First-principles data

first-order saddle point on the gas-phase ligand-exchange pathway from Mo(CH₂CHCH₂)₄ + Si₂H₆ to MoH(CH₂CHCH₂)₃ + CH₂CHCH₂SiH₂SiH₃, singlet PES | ωB97X-D3(BJ) | magnitude of the imaginary frequency: 51 cm-1 | Mo-Si distance (additional bond between the two reactants): 2.76 Å | Mo-Si Mayer bond order (additional bond between the two reactants): 0.40 | total Hirshfeld charge on the first reactant's atoms: 0.19 e
CH₃OH(a) → CH₃(a) + OH(a) on Mo(110) precovered with 3.6 × 10¹⁴ PF₃/cm², surface cell area 1.12 nm² | harmonic transition-state theory on rev-vdW-DF2 (remark: this method missed its lab check on clean surfaces' barriers) | log10 of the forward rate constant in s⁻¹ (200 °C): 3.2 | log10 of the forward rate constant in s⁻¹ (300 °C): 5.1 | log10 of the forward rate constant in s⁻¹ (400 °C): 6.4 | log10 of the backward rate constant in s⁻¹ (300 °C, per site at unit coverages): -12.1
polar tetragonal (P4mm) PbZr₀.₅Ti₀.₅O₃(001) slab between the (001) faces of two short-circuited gold electrodes, 16 cation planes thick, ending in (Zr,Ti)O2 below and PbO above, ordered alloy, fcc Au strained to fit the film, abrupt single-domain model, polarized away from the top interface | PBEsol on r2SCAN+rVV10 geometries (remark: the same calculation in HSE06 missed its lab check; sensitive to the k-mesh) | electron barrier (interface that the polarization points away from): 2.07 eV | electron barrier (interface that the polarization points toward): 0.55 eV | hole barrier (interface that the polarization points away from): 0.34 eV | hole barrier (interface that the polarization points toward): 1.87 eV
O-vacancy defect near the interface between Al₂O₃ and Si(001), lower Si(001) face, interface 2 with a-Al₂O₃, site 6.7 Å into the Al₂O₃, bonded to 3 Al | TASK (remark: one site in one model; shallow levels aren't counted; a lower structure may be missing) | stable charge with the Fermi level at the VBM of Si: 2 e | stable charge with the Fermi level at the CBM of Si: 0.00 e
the reaction Ni(EtCp)* → Ni(cyclo[C(CHCH3)CHCHCHCH])* + H* on Al-terminated Ni2Al3(10-11) | RPBE//rev-vdW-DF2 | activation barrier from the adsorbed reactant: 1.14 eV
monoclinic ZrO₂, Mn replacing Zr, charge +1, spin 2, about C1 symmetry, nucleus: O with 1 Mn at 2.05 Å and 3 Zr at 2.16 to 2.48 Å, 2.05 Å from the atom with the most spin | r2SCAN on HSE06 geometries | quadrupole coupling eQVzz/h of ¹⁷O: -3.24 MHz | net spin on the atom (in its Voronoi cell): 0.009 electrons
an adlayer of NH2 on Rh(100), 1.16 nm² cell | RPBE//rev-vdW-DF2 | mean formation energy per adsorbate (11.2 per nm², against NH3(g) and H2(g)): 0.40 eV | mean formation energy per adsorbate (12.0 per nm², against NH3(g) and H2(g)): 0.49 eV | mean formation energy per adsorbate (13.8 per nm², against NH3(g) and H2(g)): 0.66 eV
ZrHfO₄ [Pc, monoclinic], C replacing O paired with Sc replacing Hf, polar orthorhombic phase, Hf and Zr in alternate (001) planes, charge 0, spin 1/2, on the O site with 2 Hf and 1 Zr at a mean 2.11 Å, about C1 symmetry, nucleus: Zr with 6 O at 2.04 to 2.34 Å and 1 C at 2.36 Å, 2.36 Å from the atom with the most spin | DFT-HSE06 (remark: this charge is never the stable one; the isotropic part is numerically unsure by about 3 MHz; the isotropic part lacks core polarization) | principal ⁹¹Zr hyperfine value (smallest in size): -71.8 MHz | principal ⁹¹Zr hyperfine value (middle in size): -72.0 MHz | principal ⁹¹Zr hyperfine value (largest in size): -98.6 MHz
F-terminated Si(100)-(2×1) (one F per dimer atom), surface F atom (bonded to Zr of the adsorbate; 2.6 Å above the adsorbate-free surface's top heavy atom; one of 2 alike) beside reacted Zr(NMe2)4 (split into C4H12F2N2Zr (with F2 from the slab, with no bond to the surface) and 2 × C2H6N (on Si)), at a coverage of 0.85/nm² | PBEsol ΔSCF on r2SCAN+rVV10 geometries (remark: its lab check passed, but had no case like this; other products may be lower) | core-level F 1s binding energy (from the vacuum level of the adsorbate-free surface, calibrated to one measured line): 689.74 eV
isolated neutral Sn–Ta atom pair, collision: head-on, energy: CM frame, electronic state: lowest found | scalar-relativistic CCSD(T) (remark: not checked against measurements; lacks spin-orbit coupling, which matters here; a point of its curve is missing) | distance of closest approach (at 1 eV): 2.039 Å | distance of closest approach (at 3 eV): 1.950 Å
bare Ir(111) slab, C atom (in C2H5N; bonded to 3 H and N) of the adsorbed product of the step NMe2* → MeN=CH2* + H* (earlier: NMe2 is adsorbed alone), at a coverage of 0.98/nm² | PBEsol ΔSCF on r2SCAN+rVV10 geometries (remark: its lab check passed, but had no case like this; the product may have lower forms) | core-level C 1s binding energy (from the Fermi level, calibrated to one measured line): 284.91 eV
the reaction Al(hfac)(CH3)* → Al(CH3)* + hfac* on Al/Cu-terminated θ-CuAl2(101), hfac: hexafluoroacetylacetonate | rev-vdW-DF2 (remark: this method missed its lab check; the saddle has no imaginary mode on a rigid slab) | activation barrier from the adsorbed reactant: 1.36 eV
RhSi [Pnma], Cl migration by the interstitial mechanism, at rest Cl takes a site of Si and pushes that atom out, in the slowest direction, along [100] | r2SCAN + harmonic transition-state theory (remark: not checked against measurements; the small cell strains the saddle, raising its energy; the barrier for three-dimensional diffusion is at rougher settings; one hop wasn't confirmed by a DFT saddle, so a barrier may be higher; most of the impurity would be trapped at vacancies, so a measured diffusivity would be lower) | log10 of the diffusivity in m²/s (100 °C): -27.2 | log10 of the diffusivity in m²/s (400 °C): -18.1 | log10 of the diffusivity in m²/s (800 °C): -13.9 | activation energy of diffusion (Arrhenius slope at 400 °C): 1.51 eV | log10 of the diffusion prefactor D0 in m²/s (400 °C): -6.8
gaseous SiH(OEt)3, name: triethoxysilane | G0W0@ωB97X-D3(BJ)//ωB97X-D3(BJ) | binding energy of occupied level 1 (counted from the highest, with levels of like energy grouped): 10.7 eV | binding energy of occupied level 2 (counted from the highest, with levels of like energy grouped): 10.8 eV | binding energy of occupied level 3 (counted from the highest, with levels of like energy grouped): 11.1 eV | binding energy of occupied level 4 (counted from the highest, with levels of like energy grouped): 11.4 eV | binding energy of occupied level 5 (counted from the highest, with levels of like energy grouped): 12.0 eV | binding energy of occupied level 6 (counted from the highest, with levels of like energy grouped): 12.9 eV
wet-chemical scission of the zirconium silicate model compound Zr(OSiH₃)₂(OH)–OSiH₃ at its Zr–O linkage by HF combined with H₃O⁺ in aqueous medium, 3 further explicit waters, etchant at 1 mol/L, its parts already together, a second alternative to the lowest path found, a path on which the metal first binds the new group | LC-ωPBE-D3(BJ)/SMD//B3LYP-D4 (remark: this method missed its lab check; the vibrations don't confirm a saddle; the metal has fewer neighbors than in many solids, so may react far more easily than its film; the metal may hold too few waters; ωB97M-V's barriers on metals are below measured ones; forms with a further bridge, which can be much lower, were left out) | Gibbs energy barrier at 25 °C (largest rise from the reactants or any minimum reached first): 46.7 kJ/mol
amorphous-phase GeO₂, reaction Ge-O + HCl → Ge-Cl + H-O of one molecule with one Ge-O bond, a single 1.74 Å bond, picked for its low product energy, between the attacked Ge (bound to 4 O) and the leaving O (bound to 2 Ge, bond angle 136°) | r2SCAN+rVV10 (remark: this method missed its lab check on reaction energies; a learned potential made the glass; the attacked bond doesn't fully break) | reaction energy (from the free gas and the empty glass, negative if favourable): -1.00 eV